Crystal	Symmetry	Case	Theory	Remark	Result
acid–base equilibrium [Al(NH2OH)(H2O)5]³⁺ ⇌ H⁺ + [Al(NH2OH)(OH)(H2O)4]²⁺ in aqueous medium	-	ligand, in any protonation state: hydroxylamine	DLPNO-CCSD(T)/CBS//B3LYP-D4 plus ωB97M-V/SMD solvation with no outer waters and a literature proton hydration energy	the same calculation in ωB97M-V/SMD missed its lab check; the method's mean absolute error on like measurements is 4.4 log units	pKa at 25 °C -1.9
first intermediate in the aqueous cleavage of the Si-O bond of SiF3-OSi(NH2)3 (a cluster model of silicon oxynitride) by water (helped by H3PO4)	-	3 further explicit waters, etchant at 1 mol/L, associative path; at this point: adduct	B3LYP-D4/C-PCM	-	Si-O distance (bond to the leaving group) 1.634 Å
β-Ga2O3	C2/m	interstitial N, charge 0, spin 1/2, about C1 symmetry, nucleus: O with 3 Ga at 1.83 to 1.94 Å, 2.88 Å from the atom with the most spin	r²SCAN on HSE06 geometries	in a test radical the isotropic part was over 25% off the all-electron value	isotropic ¹⁷O hyperfine coupling a -6.69 MHz; axial ¹⁷O hyperfine coupling b (A∥ = a + 2b) -2.53 MHz
the gas-phase reaction SiF3(Me-amd) → SiF2(Me-amd) + F	-	Me-amd: N,N'-dimethylacetamidinato	ωB97M(2)//PBE0-D3(BJ)	-	bond dissociation enthalpy at 298 K 670.4 kJ/mol
a-InGaZnO4 (low density, 5.24 g/cc)	-	O atom (bonded to 3 In at 2.04 to 2.15 Å), undefected host, quenched structure no. 8	LAK on r²SCAN geometries	such values missed their lab check; a learned potential made the glass	quadrupole coupling C_Q of ¹⁷O 4.71 MHz
Si(NH2)3–N(CH3)2 + H2O (aqueous Si–N cleavage, SiCN cluster model)	-	model with 3 extra explicit waters, reacting associatively in pure water	LC-ωPBE-D3(BJ)/SMD//B3LYP-D4	this method missed its lab check; ωB97M-V's Si-N barriers are far below those from measured etch rates	Gibbs energy barrier at 25 °C (largest rise from the reactants or any minimum reached first) 50.9 kJ/mol; log10 of the Eyring rate per bond in s⁻¹ (25 °C, in pure water) 3.9
a-Si3N4 surface bearing 4.3 NH2 groups and 4.3 NH groups per nm²	-	(ethylcyclopentadienyl)(pyrrolyl)ruthenium adsorbed, supercell area 1.16 nm², p_gas = 10 Pa	transition-state theory on ωB97M-V//r²SCAN+rVV10	not checked against measurements; one patch of a glass that a learned potential made; the slab has a lower form	log10 of the equilibrium fractional coverage by the intact molecule, ignoring reactions (250 °C) -4.7
amorphous SiO2 with one OH group to six Si (modelled as Si36O75H6)	-	reaction Si-O + HCl → Si-Cl + H-O of one molecule with one Si-O bond, at one 1.64 Å bond picked as typical, with the attacked Si bonded to 4 O, and the leaving O to 2 Si at an angle of 132° to the bond	PBE0-D3(BJ) on r²SCAN+rVV10 geometries	the same calculation in r2SCAN+rVV10 missed its lab check on reaction energies; the glass is a bond-switching model; includes a lasting rearrangement of the glass	reaction energy (from the free gas and the empty glass, negative if favourable) 0.59 eV
4H-SiC	P63mc	F on C's site next to a vacancy of Si, on the hexagonal site of Si and the quasi-cubic site of C, net spin 2 μB at charge +1 and 1 μB at charge 0, in a metastable form at charge 0	HISS	from an extrapolated curve; such barriers missed their lab check, and real ones can be far lower	classical capture barrier from the configuration-coordinate curves (electron capture at charge +1) 0.52 eV
the reactant complex of the gas-phase reaction Al(CH3CH(CH3)O)(CH3)2 + Si(OCH3)(OSiH3)3 → Al(OSi(OSiH3)3)(CH3)2 + CH3CH(CH3)OCH3	-	singlet; second reactant: a molecular model of a methoxy group; surface modeled: silica	ωB97X-D3(BJ)	-	Al-O distance (bond that the reaction breaks) 1.77 Å; Al-O Mayer bond order (bond that the reaction breaks) 0.84; C-O distance (bond that the reaction breaks) 1.44 Å; C-O Mayer bond order (bond that the reaction breaks) 0.82; Al-O distance (bond that the reaction forms) 1.96 Å; Al-O Mayer bond order (bond that the reaction forms) 0.45
a-In–Ga–Zn–O with cation ratio In:Ga:Zn = 2:1:1	-	O atom (neighbours Ga at 1.86 Å (which has 4 O), In at 2.25 Å (4 O), Zn at 2.25 Å (4 O), In at 2.29 Å (6 O); 2.45 Å from the defect) at an O vacancy (charge 0; the missing O was bonded to 1 In, 1 Ga and 1 Zn; nearest metals Ga at 1.5 Å, In at 1.7 Å, Zn at 2.0 Å, Ga at 3.1 Å and Zn at 3.5 Å)	HSE06 ΔSCF on r²SCAN geometries	not checked against measurements; a learned potential made the glass	core-level O 1s binding-energy shift (relative to its element's mean in the defect-free film) 0.15 eV
NiSi	Pnma	suspended (100)-oriented film, 0.77 nm in thickness,, slab of 12 atomic layers cleaved to leave Si 0.87 Å above the underlying Ni plane on each face	r2SCAN	-	density of states at the Fermi level 0.434 states/(eV atom)
the reaction NbCl3* → NbCl2* + Cl* on Si-terminated NbSi2(10-12)	-	-	r²SCAN+rVV10//rev-vdW-DF2	this method puts whole depositions too far uphill; the surface itself rearranges	reaction energy (each species adsorbed separately) 0.03 eV
gas-phase reaction W(OiPr)6 + NH3 → W(NH2)(OiPr)5 + iPrOH	-	-	ωB97M(2)//PBE0-D3(BJ)	not checked against measurements; the barrier from the reactants' complex may be much higher	activation enthalpy at 298 K (one step, from separated reactants) 118.3 kJ/mol
rupture of the Si–N linkage of Si(OH)3–NH2 (a molecular model of silicon nitride) on reaction with the F⁻ ion in water	-	no further explicit waters, etchant at 1 mol/L, associative path	ωB97M-V/C-PCM//B3LYP-D4	this method missed its lab check; with so few waters the separated reactants lie too high, so the etchant seems too reactive	Gibbs energy of the reactant complex relative to the separated reactants (25 °C) -30.3 kJ/mol; Gibbs energy of the first transition state relative to the separated reactants (Si-F forms, 25 °C) 41.8 kJ/mol; Gibbs energy of the intermediate relative to the separated reactants (adduct, 25 °C) 1.7 kJ/mol; Gibbs energy of the product complex relative to the separated reactants (25 °C) -55.9 kJ/mol
O vacancy with 2 added F atoms near the amorphous HfO2/amorphous InGaZnO4 interface	-	d_int = 0.8 Å (in a-InGaZnO4, from interface #1)	r2SCAN	one site in one model; shallow levels aren't counted; includes a wider rearrangement of the stack	stable charge across the gap of amorphous InGaZnO4 0.00 e
pristine Co(0001)	-	reaction Mo(MeCp)(CO)2(NO) → O* + C8H7MoNO2* (Mo(MeCp)(CO)2(NO) = dicarbonyl(methylcyclopentadienyl)(nitrosyl)molybdenum), supercell area 0.84 nm², p_gas = 10 Pa	transition-state theory on r²SCAN+rVV10	this method missed its lab check on sticking probabilities; other bonds change too; with estimated vibrations	Arrhenius activation energy of the reaction from the adsorbed state (250 °C) 0.56 eV; log10 of the prefactor of the reaction from the adsorbed state in s⁻¹ (250 °C) 13.1; log10 of the rate constant of the reaction from the adsorbed state in s⁻¹ (250 °C) 7.7; log10 of the reverse rate constant in s⁻¹ (250 °C) -14.2; log10 of the reaction probability per collision (250 °C) 0.0
ligand redistribution MoOCl4(g) + AlH(CH3)2(g) → MoH(O)Cl3(g) + Al(CH3)2Cl(g)	-	-	r²SCAN-D4//ωB97X-D3(BJ)	not checked against measurements; a lower saddle may exist	transition-state enthalpy at 298 K (relative to the separated reactants, singlet path, step 2 of 2) -108.4 kJ/mol
an O vacancy near the interface of SiO2 on the polar faces of 4H-SiC (model 3)	-	1.7 Å into the amorphous SiO2 from interface 2, the C face, (000-1), of 4H-SiC against SiO2, at a site bonded to 2 Si	HSE06	one site in one model	net spin moment (charge state 0) 0.00 μB; shortest distance across the vacancy, Si-Si (charge state 0) 2.50 Å
W2C	P-31m	aluminum diffusing by the vacancy mechanism, substitutional on the W site, paired with V_W	optB86b-vdW on r²SCAN geometries	not checked against measurements; activation energies built on it missed their lab check	migration barrier (along [001]) 2.64 eV; upper bound on the migration barrier (in all three dimensions) 3.01 eV; top of the highest hop in which the guest moves (above the lowest guest-vacancy pair) 1.02 eV
extra K atom in hydrogenated amorphous silicon carbide (SiC:H) with 42% H	-	q = +1, cell-to-cell mean	DD-PBE0 on r²SCAN geometries	not checked against measurements; the glass is a bond-switching model	barrier to migrate 10 Å from its lowest site 1.64 eV
ZrB2	P6/mmm	AlB2-type phase, under pure shear stress on (10-10) along [-12-10]	r2SCAN	-	volume change (at 19.2% shear strain) 3.7 %; volume change (at 21% shear strain) 4.9 %
Ta(cyclo[CCHCHCHCH]) adsorbed on Al-terminated Al3Ta(110)	-	-	r²SCAN+rVV10//rev-vdW-DF2	the same calculation in rev-vdW-DF2 missed its lab check	formation energy (against Ta(s), CH4(g) and H2(g)) 6.52 eV
anatase TiO2	I41/amd	Fe_{Ti}, charge 0, spin 2, about D2d symmetry, nucleus: Ti with 6 O at 1.88 to 2.01 Å, 3.04 Å from the atom with the most spin, mean of 4 alike	DD-PBE0 on HSE06 geometries	hardly checked against measurements for such a metal	isotropic ⁴⁷Ti hyperfine coupling a -0.77 MHz; axial ⁴⁷Ti hyperfine coupling b (A∥ = a + 2b) -0.23 MHz
I-precovered Ru(0001) (4.9 I per nm²) with adsorbed RuCl2(CO)	-	1.02 nm² surface supercell	r²SCAN+rVV10//rev-vdW-DF2	the same calculation in rev-vdW-DF2 missed its lab check on clean surfaces; an adsorbed state may be short-lived	change in adsorption energy from the clean surface (positive if weaker) 0.80 eV
Nb	Im-3m	H–vacancy complex, nearest neighbors of H: 5 Nb	RPBE on rescaled r²SCAN geometries	-	binding energy of interstitial H to the vacancy (positive if they attract, without zero-point energy) 0.31 eV; binding energy of interstitial H to the vacancy (positive if they attract, with zero-point energy from r2SCAN) 0.39 eV
a-In–Ga–Zn–O with cation ratio In:Ga:Zn = 4:1:1	-	mean spectrum of 8 random O atoms, sample 4, generated by quenching, no defect introduced, smeared by 1 eV, energy axis anchored to the peak position measured for ZnO	r²SCAN with half a core hole	not checked against measurements; a learned potential made the glass	peak cross-section of the O K-edge absorption (1st of 2 peaks) 0.91 Mb; peak cross-section of the O K-edge absorption (2nd of 2 peaks) 1.06 Mb
gas-phase dissociative ionization e⁻ + MoO(OMe)2 → MoO(OMe) + OCH3⁺ (rearranged) + 2 e⁻	-	-	ωB97M-V//ωB97X-D3(BJ)	not checked against measurements; a ground state's spin is unsure	thermochemical threshold energy at 0 K 11.06 eV
the gas-phase reaction SiF2(CH3)2 → SiF(CH2)(CH3) + HF	-	-	rev-vdW-DF2//PBE0-D3(BJ)	not checked against measurements	reaction enthalpy at 298 K 373.9 kJ/mol
L12 Pt3Ag	Pm-3m	averaged over orientations, single crystal with fully diffuse surfaces	PBEsol + a Boltzmann size-effect model	not checked against measurements; its bulk resistivity comes from a calculation that missed its lab check	thin-film resistivity at 295 K (5 nm thick) 14.8 μΩ cm; thin-film resistivity at 295 K (10 nm thick) 11.4 μΩ cm; thin-film resistivity at 295 K (20 nm thick) 9.47 μΩ cm; thin-film resistivity at 295 K (50 nm thick) 8.29 μΩ cm
amorphous Al2O3 surface with an OH density of 7.2 nm⁻²	-	inhibitor layer of methanethiol (bound by MeSH + OH* → CH3S* + H2O), 1.11 nm² surface unit cell	HSE06-D3(BJ)//r²SCAN+rVV10	r2SCAN+rVV10 missed its lab check on layers' densities and losses; one patch of a glass that a learned potential made; the slab has a lower form	reaction energy per added molecule (from 0 to 0.9 per nm²) 0.06 eV; reaction energy per added molecule (from 0.9 to 1.8 per nm²) 0.09 eV; reaction energy per added molecule (from 1.8 to 2.7 per nm²) 0.09 eV; reaction energy per added molecule (from 2.7 to 3.6 per nm²) 0.11 eV
single Ta atom on freestanding 1T-PtS2 monolayer with one S vacancy in the top S layer	-	deposited from above, final relaxed position	r²SCAN+rVV10	this method missed its lab check	height above the sheet's mid-plane 0.15 Å